Task: estimate the r²SCAN on HSE06 geometries result for the point defect Ga_As in zinc-blende GaAs (charge +1, spin 3/2, about Td symmetry, nucleus: As with 4 Ga at 2.44 to 2.47 Å, 4.03 Å from the atom with the most spin, mean of 12 alike) (remark: the ground state is unsure).
Answer: quadrupole coupling constant e²qQ/h of ⁷⁵As 17.2 MHz and spin density integrated over the atom's Voronoi cell 0.059 electrons

Task: estimate the one-shot HSE06 on r²SCAN+rVV10 orbitals and geometries result for a freestanding anatase (I41/amd) TiO2 (101) slab with 4 cation layers (2×1 cell of area 39 Å², 2 O on each side replaced one-for-one with NH) (remark: not checked against measurements; sensitive to the arrangement of H).
Answer: change in ionization potential relative to the bare film (from the bulk VBM, averaged over both surfaces) -1.30 eV